Within PBEsol, rhombohedral Mg3IrO6 in R-3 (biaxial ε_∥ = -2%, (0001) plane) is found to have an optical reflectance for 589 nm light of 30.01 %, a n(589 nm) of 1.652, a k at 589 nm of 1.552, a n(193 nm) of 2.030 and a k at 193 nm of 1.329. Within HSE06, tetragonal Ca3In2O6 in I4/mmm (constrained to the Sr3In2O6 lattice) is found to have an optical reflectance for 589 nm light of 9.462 %, a n(589 nm) of 1.889, a k at 589 nm of 0.000, a n(193 nm) of 2.222 and a k at 193 nm of 0.480. Within PBEsol, tetragonal YCoIn5 in P4/mmm is found to have an optical reflectance for 589 nm light of 65.22 %, a n(589 nm) of 3.949, a k at 589 nm of 4.575, a n(193 nm) of 0.761 and a k at 193 nm of 2.275. tetragonal TaV2Ge2 in P4/mbm (uniaxial [100] strain of +1%) was studied in PBEsol, where its optical reflectance for 589 nm light equals 53.54 %, its n(589 nm) equals 3.247, its k at 589 nm equals 3.150, its n(193 nm) equals 2.149 and its k at 193 nm equals 2.757.